| crystal | case | functional | remark | electronic reaction energy [eV] | reaction free energy with each gas at 1 bar (200 °C) [eV] | reaction free energy with each gas at 1 bar (300 °C) [eV] | reaction free energy with each gas at 1 bar (400 °C) [eV] |
|---|---|---|---|---|---|---|---|
| reaction Ni(iPr-dad)2(g) + 25/2 O2(g) → Ni(s) + 12 CO2(g) + 4 HCN(g) + 13 H2(g) + H2O(g) | iPr-dad: 1,4-diisopropyl-1,4-diazabutadiene | RPBE//rev-vdW-DF2 | this method missed its lab check, putting depositions too far uphill | -41.49 | -54.43 | -56.59 | -58.79 |
| reaction Ru(CH2CHCHCH2)(CO)3(g) + 0.6136 chd(g) → Ru(s) + 21/22 C6H6(g) + 19/22 CH2CHCHCH2(g) + 3/2 CO2(g) | chd: 1,3-cyclohexadiene | optB88-vdW//rev-vdW-DF2 | this method missed its lab check, putting depositions too far uphill | -1.05 | -2.03 | -2.22 | -2.42 |